Computed values

Within HSE06, a (10$\bar{1}$0)-oriented surface of Pd$_{6}$Sb$_{2}$P in P$\bar{6}$2m, #189 (12.0 Å thick) is found to have a N(E) within ~0.2 eV of E$_{F}$ of 0.353 states/eV per atom. Within PBEsol, Zr$_{4}$CoIrPt$_{2}$Cu$_{4}$Al$_{4}$ in I$\bar{4}$2m, #121 is found to have an enthalpy of formation of -0.64 eV/atom. Within r2SCAN+SOC, Ba$_{3}$CaMg in Cmcm, #63 is found to have a mean atomic volume of 51.7 Å^3/atom. A (010)-oriented surface of Zr$_{2}$CoNi in P2$_{1}$/m, #11 (8.0 Å thick) was studied in PET-OMat-S (machine-learned potential), where its specific surface energy equals 1.77 J/m^2.